Computed values

Within DFT-PBEsol, Pd transport along the (10$\bar{1}$2)/[1$\bar{2}$10] symmetric tilt grain boundary in hexagonal close-packed Ru (remark: the same calculation in r2SCAN missed its lab check) is found to have an energy barrier for migration along [1$\bar{2}$10] of the pair formed by Pd on a Ru site and a Ru vacancy of 2.75 eV and an energy barrier for migration along [10$\bar{1}$$\bar{1}$] of the pair formed by Pd on a Ru site and a Ru vacancy of 3.11 eV.